When wurtzite GaN in P63mc is calculated with AFQMC on cohesion (with the RPA's size correction), the cohesive energy from auxiliary-field quantum Monte Carlo is 4.61 eV/atom and the correlation share of E_coh is 46 %. Experimentally, GaN (P63mc) has a cohesive energy of 4.64 eV per atom (wurtzite).